Calculated properties

formula	space group	theory	formation enthalpy [eV/atom]
SrMg2In2N4	Cm	DFT-r2SCAN	-0.57
LiCuSe	P4/nmm	DFT-HSE06	-0.83